Computed values

HfO2 (amorphous) contacted on both sides by TaN(001), Ta atom (bonded to 6 N at 2.18 to 2.29 Å and 2 Ta at 2.75 to 2.80 Å; 2.0 Å into the electrode from the electrode's outer plane) in a stack by LAK ΔSCF on r²SCAN geometries (remark: atoms' shifts narrowly missed their lab check; one small model of the interface) => difference of the Ta 4f binding energy from that of gaseous TaF5 (the solid's counted from the Fermi level, and the gas's from the vacuum level) -11.97 eV, core-level Ta 4f binding-energy shift (relative to the mean line inside the electrode) -0.31 eV
monoclinic HfO2(001) sandwiched between TaC(001) electrodes, Ta atom (bonded to 1 O at 2.19 Å and 5 C at 2.20 to 2.30 Å; in the electrode's outer plane) in a stack by LAK ΔSCF on r²SCAN geometries (remark: atoms' shifts narrowly missed their lab check; one small model of the interface) => difference of the Ta 4f binding energy from that of gaseous TaF5 (the solid's counted from the Fermi level, and the gas's from the vacuum level) -11.69 eV, core-level Ta 4f binding-energy shift (relative to the mean line inside the electrode) 0.15 eV